Computed values

Si(100)-(2×1), with one NH2 and one H on each dimer, and every NH2 on the same side of the row, band of the Si-N stretch of NH2 bonded to Si (mixed with the motion of the slab's own bonds; 3 modes per cell) at the reacting site before the step N-H* + MoO2Cl2 → N-MoO2Cl* + HCl, 1.2 nm² cell
functional: rev-vdW-DF2
intensity-weighted centroid of the harmonic frequencies: 784 1/cm

α-cristobalite SiO2(101) with 2.4 OSiMe3 and 2.4 OH per nm², band of the umbrella of CH3 bonded to Si (12 modes per cell), 1.6 nm² cell
functional: rev-vdW-DF2
remark: such values missed their lab check in r2SCAN+rVV10; one of several forms of this termination
intensity-weighted centroid of the harmonic frequencies: 1236 1/cm